GeSiTe3 (P-31m, trigonal) | Boltzmann equation in r2SCAN+rVV10 (remark: without scattering by electrons; metallic, and in good metals electrons carry most of the heat; the lattice part leaves out scattering by electrons, so may be too high) | κ_lat anisotropy (most conductive over least conductive direction) at T = 300 K in r2SCAN with a dispersion correction: 2.87 | lattice thermal conductivity along the least conductive direction at 300 K (dispersion-corrected r2SCAN): 1.03 W/mK
GaGe2Sb (I-42d, tetragonal) | Boltzmann equation in r2SCAN+rVV10 (remark: without scattering by electrons) | κ_lat anisotropy (most conductive over least conductive direction) at T = 300 K in r2SCAN with a dispersion correction: 1.05 | lattice thermal conductivity along the least conductive direction at 300 K (dispersion-corrected r2SCAN): 20.43 W/mK | isotropic average of the lattice thermal conductivity tensor at 300 K (Boltzmann transport, r2SCAN meta-GGA): 21.16 W/mK
FeNbTe3 (P21/m, monoclinic) | Boltzmann equation in r2SCAN+rVV10 (remark: without scattering by spins) | κ_lat anisotropy (most conductive over least conductive direction) at T = 300 K in r2SCAN with a dispersion correction: 7.2 | worst-direction phonon thermal conductivity kph at 300 K (Boltzmann transport, r2SCAN): 1.03 W/mK | isotropic average of the lattice thermal conductivity tensor at 300 K (Boltzmann transport, r2SCAN meta-GGA): 4.32 W/mK
CrSnSe3 (R-3, rhombohedral) | Boltzmann equation in r2SCAN+rVV10 (remark: without scattering by spins) | κ_lat anisotropy (most conductive over least conductive direction) at T = 300 K in r2SCAN with a dispersion correction: 7.7 | worst-direction phonon thermal conductivity kph at 300 K (Boltzmann transport, r2SCAN): 0.86 W/mK | isotropic average of the lattice thermal conductivity tensor at 300 K (Boltzmann transport, r2SCAN meta-GGA): 4.73 W/mK
Ag2BeSnTe4 (I-42m, tetragonal) | Boltzmann equation in r2SCAN+rVV10 (remark: without scattering by electrons) | κ_lat anisotropy (most conductive over least conductive direction) at T = 300 K in r2SCAN with a dispersion correction: 1.47 | lattice thermal conductivity along the least conductive direction at 300 K (dispersion-corrected r2SCAN): 1.49 W/mK | isotropic average of the lattice thermal conductivity tensor at 300 K (Boltzmann transport, r2SCAN meta-GGA): 1.96 W/mK
Sc4Te5S (C2/m) | Boltzmann equation in r2SCAN+rVV10 (remark: without scattering by electrons; metallic, and in good metals electrons carry most of the heat; the lattice part leaves out scattering by electrons, so may be too high) | κ_lat anisotropy (most conductive over least conductive direction) at T = 300 K in r2SCAN with a dispersion correction: 2.19 | lattice thermal conductivity along the least conductive direction at 300 K (dispersion-corrected r2SCAN): 1.65 W/mK | isotropic average of the lattice thermal conductivity tensor at 300 K (Boltzmann transport, r2SCAN meta-GGA): 2.47 W/mK
Cd2Sn2Sb3P (C2, monoclinic) | Boltzmann equation in r2SCAN+rVV10 (remark: without scattering by electrons) | κ_lat anisotropy (most conductive over least conductive direction) at T = 300 K in r2SCAN with a dispersion correction: 1.04 | lattice thermal conductivity along the least conductive direction at 300 K (dispersion-corrected r2SCAN): 4.32 W/mK | isotropic average of the lattice thermal conductivity tensor at 300 K (Boltzmann transport, r2SCAN meta-GGA): 4.39 W/mK
BeCdSn2Sb4 (I-42m, tetragonal) | Boltzmann equation in r2SCAN+rVV10 (remark: without scattering by electrons) | κ_lat anisotropy (most conductive over least conductive direction) at T = 300 K in r2SCAN with a dispersion correction: 1.16 | lattice thermal conductivity along the least conductive direction at 300 K (dispersion-corrected r2SCAN): 9.63 W/mK | isotropic average of the lattice thermal conductivity tensor at 300 K (Boltzmann transport, r2SCAN meta-GGA): 10.66 W/mK
In5SnSb3Te (P1, triclinic) | Boltzmann equation in r2SCAN+rVV10 (remark: without scattering by electrons) | κ_lat anisotropy (most conductive over least conductive direction) at T = 300 K in r2SCAN with a dispersion correction: 1.04 | lattice thermal conductivity along the least conductive direction at 300 K (dispersion-corrected r2SCAN): 5.58 W/mK | isotropic average of the lattice thermal conductivity tensor at 300 K (Boltzmann transport, r2SCAN meta-GGA): 5.69 W/mK
CrOF (Pmmn, orthorhombic) | Boltzmann equation in r2SCAN+rVV10 (remark: without scattering by spins) | κ_lat anisotropy (most conductive over least conductive direction) at T = 300 K in r2SCAN with a dispersion correction: 14.2 | worst-direction phonon thermal conductivity kph at 300 K (Boltzmann transport, r2SCAN): 6.41 W/mK | isotropic average of the lattice thermal conductivity tensor at 300 K (Boltzmann transport, r2SCAN meta-GGA): 47.81 W/mK